PBEsol on HSE06 geometries predicts that interstitial H (charge -1; 5.2 Å into the amorphous ZrO2 from the interface; nearest its centre are H at 0.0 Å, Zr at 2.0 Å and Zr at 2.0 Å) in a stack of amorphous ZrO2 on amorphous Al2O3 (remark: atoms' shifts narrowly missed their lab check; one small model of the interface; includes a wider rearrangement of the stack) has a defect-induced initial-state Zr 3d binding-energy shift for one atom 2.0 Å from the defect center (lower-valued of 2 site types at that distance) of -0.29 eV, a defect-induced Zr 3d core-level binding energy shift (initial-state approximation, single atom at 2.0 Å from the defect centre, higher-valued of 2 groups there) of -0.15 eV, a change in O 1s binding energy on introducing the defect (initial-state model, single-atom value, 3rd highest among 3 kinds of site 2.3 Å from the defect centre) of -0.22 eV, a change in O 1s binding energy on introducing the defect (initial-state model, single-atom value, 2nd highest among 3 kinds of site 2.3 Å from the defect centre) of -0.06 eV, an initial-state O 1s core-level shift (CLS) in binding energy due to the defect for a single atom at 2.3 Å from its centre (highest in value of 3 inequivalent sites there) of 0.06 eV and a defect-induced initial-state O 1s core-level shift for one atom 2.4 Å from the defect center of -0.14 eV.